Simulation summary

Within rMS-RPBEl, neutral antisite magnesium on the scandium sublattice (14-fold site) in MgSc₃Au₂ (space group P4/mmm, No. 123) (pure-element reservoirs, 54-atom supercell) (remark: doubtful: it includes the strain energy of another functional's geometry) is found to have a formation energy of 0.29 eV.
YRhGe(110) (space group Pnma, No. 62) (d_slab = 7.2 Å) was studied in HSE06 hybrid DFT, where its density of states within about 0.2 eV of the Fermi level equals 0.392 states/eV per atom.
Within DFT (PBEsol), MgLu₂Ge₂ (space group P4/mbm, No. 127) is found to have a density of states within about 0.4 eV of the Fermi level of 0.303 states/eV per atom.
The (100) surface of MgIrGe (space group P4/nmm) (8.2 Å film) was studied in r2SCAN meta-GGA, where its work function equals 4.30 eV.